DFT results

crystal & system & method & remark & result \\
\hline
the reaction COH* → OH* + C* on Al-terminated NiAl(100) & - & harmonic transition-state theory on optB88-vdW//rev-vdW-DF2 & the same calculation in rev-vdW-DF2 missed its lab check on barriers; the saddle has no imaginary mode on a rigid slab & log10 of the forward rate constant in s⁻¹ (200 °C) 8.4; log10 of the forward rate constant in s⁻¹ (300 °C) 9.0; log10 of the forward rate constant in s⁻¹ (400 °C) 9.5; log10 of the backward rate constant in s⁻¹ (300 °C, per site at unit coverages) -13.4 \\
short-circuited TiN(111)/Pca2_1-ZrO2(001)/TiN(111) heterostructure with each electrode terminated by its Ti plane & abrupt-interface monodomain model, film of 10 cation planes numbered in the direction P points, TiN (rock salt) epitaxially strained to the film, P vs. cubic fluorite & r2SCAN+rVV10 & not checked against measurements & density of states at the Fermi level in cation plane 7 0.0079 per eV per cation; density of states at the Fermi level in cation plane 8 0.078 per eV per cation; density of states at the Fermi level in cation plane 9 0.11 per eV per cation; density of states at the Fermi level in cation plane 10 0.34 per eV per cation \\
Mg solute at the Σ9 (114)[1-10] STGB in bcc W & taking the place of tungsten atoms, 4.69 solute atoms per square nanometre & DFT (r2SCAN) & - & shortest Mg-W distance 2.77 Å; Bader charge of the Mg solute 1.61 e; expansion normal to the boundary, relative to the clean one 0.07 Å \\
amorphous ternary oxide containing indium and gallium in a mole ratio of 3 to 1 & O atom (bonded to 3 In; 3.42 Å from the defect) at an O vacancy (charge 0; the missing O was bonded to 2 In and 1 Ga; nearest metals In at 1.6 Å, Ga at 1.6 Å, In at 2.3 Å, In at 3.2 Å and Ga at 3.5 Å) & LAK on r2SCAN geometries & such values missed their lab check; a learned potential made the glass & quadrupole coupling C_Q of ¹⁷O 5.66 MHz \\
inward diffusion of N at the Al-terminated γ-TiAl(110) surface & indices of the four-atom cell, 1.5 N atoms/nm², from its most stable site up to 2.15 Å deep to that 2.15 to 5 Å deep & rev-vdW-DF2 + harmonic transition-state theory & not checked against measurements & log10 of the rate constant in s⁻¹ (200 °C) -12.8; log10 of the rate constant in s⁻¹ (300 °C) -8.3; log10 of the rate constant in s⁻¹ (400 °C) -5.1 \\
Ge monovacancy near the interface between GeO2 and Ge(001) & 7.9 Å on the Ge side of interface 1, site bonded to 4 Ge atoms & DFT (r2SCAN) & one site in one model; shallow levels aren't counted & stable charge with the Fermi level at the VBM of Ge -1 e; stable charge with the Fermi level at the CBM of Ge -2 e \\
MoO2Br2* → MoOBr2* + O* on the Mo/Si-terminated (110) surface of tetragonal MoSi2 & - & RPBE//rev-vdW-DF2 & this method puts whole depositions too far uphill & reaction energy (each species adsorbed separately) -0.14 eV \\
monoclinic hafnium oxide & Lu_Hf–La_Hf pair, charge -1, spin 1/2, about C1 symmetry, nucleus: O with 1 O at 2.13 Å, 3 Hf at 2.19 to 2.21 Å and 1 Lu at 2.47 Å, 2.13 Å from the atom with the most spin & PBEsol on HSE06 geometries & this charge is never the stable one & isotropic ¹⁷O hyperfine coupling a -50.7 MHz; axial ¹⁷O hyperfine coupling b (A∥ = a + 2b) -56.3 MHz; quadrupole coupling eQVzz/h of ¹⁷O -5.01 MHz; net spin on the atom (in its Voronoi cell) 0.357 electrons \\